formula; symmetry; method; remark; top optical phonon [cm-1]
Sn5Ge2Si3; R3m, No. 160; DFT (r2SCAN); without LO-TO splitting; 359